Computed values

Calculations on AlBrI3* → AlI3* + Br* on the Al-terminated Al3Ti(110) surface with r2SCAN+rVV10//rev-vdW-DF2 (remark: the same calculation in rev-vdW-DF2 missed its lab check) yield an activation energy from the adsorbed reactant of 0.95 eV.
Calculations on the reaction Ru(CH2C(CH)CH2)(cymene)* → Ru(cymene)* + CH2C(CH)CH2* on Ru(0001) (cymene: p-cymene) with optB88-vdW//rev-vdW-DF2 (remark: the same calculation in rev-vdW-DF2 missed its lab check) yield an activation energy from the adsorbed reactant of 0.38 eV.
Calculations on C2H4(a) → 2 CH2(a) over Mo(110) with r2SCAN+rVV10//rev-vdW-DF2 (remark: the same calculation in rev-vdW-DF2 missed its lab check) yield an activation energy from the adsorbed reactant of 0.92 eV and an apparent activation barrier, referenced to the gas-phase reactant of -1.12 eV.
Calculations on the reaction Ti(CH3)* → Ti* + CH3* on Al-terminated γ-TiAl(110) with optB88-vdW//rev-vdW-DF2 (remark: the same calculation in rev-vdW-DF2 missed its lab check) yield an activation energy from the adsorbed reactant of 0.95 eV.